Simulation summary

Within PBEsol, monoclinic Ba₂C₂Br (C2/c) (remark: doubtful: the average over energy may be far from the value at the Fermi level itself, and can even change the other way) is found to have a DOS within ~0.4 eV of E_F of 0.360 states/eV per atom. La3In5 (Cmcm) was studied in PBEsol, where its DOS within ~0.4 eV of E_F equals 0.764 states/eV per atom. A Sb substitutional on Sn (SbSn) (4-fold site) in orthorhombic Sn₃GaAg₄Sr₂ (C222) (1 in every 9 substituted) was studied in PBEsol, where its DOS within ~0.4 eV of E_F equals 0.442 states/eV per atom. Within HSE06, a neutral vacancy on the Au sublattice (VAu) in cubic AuHf₃N (Pm3̄m) (40-atom host supercell) is found to have a DOS within ~0.4 eV of E_F of 0.372 states/eV per atom. Within AM05, CdWSe4 (Pnc2) is found to have a DOS within ~0.4 eV of E_F of 0.409 states/eV per atom. Within r2SCAN+D3(BJ), a neutral vacancy on the Y sublattice (VY) in trigonal In₃AgAuPdY₃ (P3) (27-atom host supercell) (remark: doubtful) is found to have a DOS within ~0.4 eV of E_F of 0.481 states/eV per atom. A Zn substitutional on Pd (ZnPd) in hexagonal Ga₂Au₃Pd₃ (P6̄2m) (1 in every 9 substituted) was studied in PBEsol, where its DOS within ~0.4 eV of E_F equals 0.375 states/eV per atom. A15 AlNb₃ was studied in LDA (VWN), where its DOS within ~0.4 eV of E_F equals 1.318 states/eV per atom. Within HSE06, a Na substitutional on Cu (NaCu) in B2 CuPd (Pm3̄m) (1 in every 16 substituted) (remark: doubtful: the average over energy may be far from the value at the Fermi level itself, and can even change the other way) is found to have a DOS within ~0.4 eV of E_F of 0.272 states/eV per atom. Within PBEsol, a Cu substitutional on Rh (CuRh) in tetragonal Rh₂YbSi₂ (I4/mmm) (1 in every 10 substituted) (remark: doubtful) is found to have a DOS within ~0.4 eV of E_F of 2.273 states/eV per atom. An As substitutional on Se (AsSe) (next to 1 Nb and 2 Ti) in a sheet of TiNb₂Se₆ (1 in every 18 substituted) was studied in PBEsol, where its DOS within ~0.4 eV of E_F equals 0.499 states/eV per atom. A Mn substitutional on W (MnW) in trigonal Mo₃WTaN₅ (P3m1) (1 in every 4 substituted) was studied in SCAN+rVV10, where its DOS within ~0.4 eV of E_F equals 0.435 states/eV per atom, its spin polarisation of the electronic states near the Fermi level equals 2.74 % and its maximum atom-resolved spin moment equals 3.765 Bohr magnetons. YSb4Te7 (P-3m1) was studied in r2SCAN+D3(BJ), where its DOS within ~0.4 eV of E_F equals 0.388 states/eV per atom. Within HSE06, triclinic GaAl₁₁Cu₆Ir₆ (P1) (middle pair) is found to have a DOS within ~0.4 eV of E_F of 0.064 states/eV per atom. An As substitutional on Al (AsAl) (3-fold site) in D011 Al₃Ni (1 in every 24 substituted) was studied in optB88-vdW, where its DOS within ~0.4 eV of E_F equals 0.289 states/eV per atom. Within PBEsol, a neutral vacancy on the Sn sublattice (VSn) in monoclinic SnGaInAu₃ (P2₁/m) (24-atom host supercell) is found to have a DOS within ~0.4 eV of E_F of 0.335 states/eV per atom.